[r2SCAN with hybrid band edges] interface between HfO2 and GaN (remark: a learned potential made the glass; this method failed a lab check: barrier for electrons): conduction band discontinuity (barrier for electrons) = 2.057 eV [measured: the interface of GaN with HfO2: conduction band offset 1.7 eV (HfO2's edge is the higher, ALD HfO2, XPS)]
[r2SCAN with HSE06 band edges] Si(001) with a BePd overlayer (remark: this method failed its lab check): n-SBH = 0.58 eV, p-SBH = 0.54 eV
[r2SCAN+rVV10 with HSE06 band edges] rhombohedral Sb(0001)/orthorhombic PtO2(110) (remark: this method failed a lab check: a barrier's change between two metals on one substrate): n-SBH = 0.78 eV, p-SBH = 1.33 eV
[r2SCAN with hybrid band edges] interface between BeO and InP (remark: a learned potential made the glass; this method failed its lab check): conduction band discontinuity (barrier for electrons) = 4.025 eV, valence band discontinuity (barrier for holes) = 2.981 eV
[r2SCAN+rVV10 with HSE06 band edges] Pd(111)/ZrO2(001) (baddeleyite type) stack: n-SBH = 1.78 eV
[r2SCAN with HSE06 band edges] β-Ga2O3(010) with a VFe overlayer (remark: this method failed its lab check): n-SBH = 0.71 eV, p-SBH = 3.47 eV
[r2SCAN+rVV10 with HSE06 band edges] cubic RuAl(110)/hexagonal MoSe2(0001) (remark: this method failed a lab check: a barrier's change between two metals on one substrate): n-SBH = 0.58 eV, p-SBH = 0.82 eV
[r2SCAN with hybrid band edges] interface between Si0.9Al0.1N1.3 and 4H-SiC (remark: a learned potential made the glass; this method failed a lab check: barrier for electrons): conduction band discontinuity (barrier for electrons) = 1.05 eV
[r2SCAN with hybrid band edges] amorphous Zr0.9Si0.1O2 on monolayer MoS2 (remark: a learned potential made the glass; this method failed its lab check): conduction band discontinuity (barrier for electrons) = 1.782 eV, valence band discontinuity (barrier for holes) = 1.828 eV
[r2SCAN+rVV10 with HSE06 band edges] P21/c MoO2(10-1) on P-3m1 BaMg2P2(0001) (remark: this method failed a lab check: a barrier's change between two metals on one substrate): n-SBH = 1.36 eV, p-SBH = 0.39 eV
[r2SCAN+rVV10 with HSE06 band edges] P-62m TaN(10-10) on Cm ScAl3N4(010) [wurtzite (11-20)] (remark: this method failed a lab check: a barrier's change between two metals on one substrate): n-SBH = 1.80 eV, p-SBH = 3.24 eV
[r2SCAN+rVV10 with HSE06 band edges] Ba(110) on MgSiN2(100) (β-NaFeO2 structure): n-SBH = 2.59 eV
[r2SCAN+rVV10 with HSE06 band edges] I4/mmm Gd2BiO2(001) on F-43m ZnS(100) (remark: this method failed a lab check: a barrier's change between two metals on one substrate; 4f levels left out): n-SBH = 1.17 eV, p-SBH = 2.23 eV
[r2SCAN+rVV10 with HSE06 band edges] Pnma MoGe2(001) on P63/mmc MoTe2(0001) (remark: this method failed a lab check: a barrier's change between two metals on one substrate): n-SBH = 0.28 eV, p-SBH = 0.93 eV
[r2SCAN with HSE06 band edges] AlN(0001) with a Ti5Sn3 overlayer (remark: this method failed its lab check): n-SBH = 2.12 eV, p-SBH = 3.49 eV
[r2SCAN with HSE06 band edges] SiGe(001) with a HfIr3 overlayer (remark: this method failed its lab check): n-SBH = 0.65 eV, p-SBH = 0.39 eV
[r2SCAN+rVV10 with HSE06 band edges] Co(0001)/Sr-terminated orthorhombic perovskite-structured SrHfO3(101) stack: n-SBH = 2.20 eV
[r2SCAN+rVV10 with HSE06 band edges] cubic Nb3Au(110)/cubic Rb3AuO(110) (remark: this method failed a lab check: a barrier's change between two metals on one substrate): n-SBH = -0.21 eV, p-SBH = 1.19 eV
[r2SCAN with HSE06 band edges] Si(001) with a NiSi2 overlayer, with Ca segregation (remark: this method failed its lab check): n-SBH = -0.04 eV, p-SBH = 1.15 eV
[r2SCAN+rVV10 with HSE06 band edges] tetragonal NbIr(110)/tetragonal SrTiN2(001) (remark: this method failed a lab check: a barrier's change between two metals on one substrate): n-SBH = -0.15 eV, p-SBH = 2.06 eV
[r2SCAN+rVV10 with HSE06 band edges] ML h-BN on an Ag(100) electrode: n-SBH = 2.436 eV, p-SBH = 3.185 eV
[r2SCAN+rVV10 with HSE06 band edges] RuAl(110) on HfSiO4(100) (zircon structure): n-SBH = 2.59 eV
[r2SCAN with HSE06 band edges] LaSi2 on InGaAs2(001) (remark: this method failed a lab check: a barrier's change between two contacts on one III–V crystal; this method failed a lab check: a barrier's change between two nitrides or other such compounds on Si or Ge): n-SBH = -0.13 eV, p-SBH = 0.65 eV
[HSE06] Ge_Si at the Al(001)/Si(001) interface, 1.69 x 10^14 cm^-2 (remark: an idealized interface; the same calculation in r2SCAN failed its lab check): Schottky barrier height for electrons = 0.85 eV, p-type Schottky barrier height = 0.30 eV
[r2SCAN with HSE06 band edges] 6H-SiC(0001) with an YZn overlayer (remark: this method failed its lab check): n-SBH = 0.60 eV, p-SBH = 2.31 eV
[r2SCAN with hybrid band edges] interface between Hf0.8B0.2O1.9 and GaN (remark: a learned potential made the glass; this method failed a lab check: barrier for electrons): conduction band discontinuity (barrier for electrons) = 2.067 eV
[r2SCAN+rVV10 with HSE06 band edges] Au(111)/Al2O3(11−20) (corundum type) stack: n-SBH = 3.44 eV [measured: Au on Al2O3 (amorphous): Schottky barrier for electrons 4.1 eV (ALD film on (100) Si, not crystallized, internal photoemission)]
[r2SCAN+rVV10 with HSE06 band edges] tetragonal TiGa3(112)/rhombohedral B6O(01-12) (remark: this method failed a lab check: a barrier's change between two metals on one substrate): n-SBH = 1.19 eV, p-SBH = 1.62 eV
[r2SCAN with hybrid band edges, after melting in r2SCAN] interface between Hf0.9Sc0.1O1.95 and Si (remark: this method failed its lab check): conduction band discontinuity (barrier for electrons) = 1.603 eV, valence band discontinuity (barrier for holes) = 3.341 eV
[r2SCAN+rVV10 with HSE06 band edges] Rh(111) on CdF2(110) (fluorite structure): n-SBH = 1.09 eV
[r2SCAN+rVV10 with HSE06 band edges] orthorhombic Co2Si(001)/hexagonal CuAlO2(11-20) (remark: this method failed a lab check: a barrier's change between two metals on one substrate): n-SBH = 2.09 eV, p-SBH = 1.41 eV
[r2SCAN with HSE06 band edges] GaN(0001) with a ScGa2 overlayer (remark: this method failed its lab check): n-SBH = -0.03 eV, p-SBH = 3.19 eV